{"formula": "amorphous InGaZnO₄ cooled from the melt at 3 K/ps", "case": "O atom (bonded to 2 In and 2 Zn at 1.93 to 2.34 Å), quenched, defect-free, sample ID 1", "xc": "LAK on r²SCAN geometries", "remark": "such values missed their lab check; a learned potential made the glass", "quadrupole coupling C_Q of ¹⁷O [MHz]": 2.03}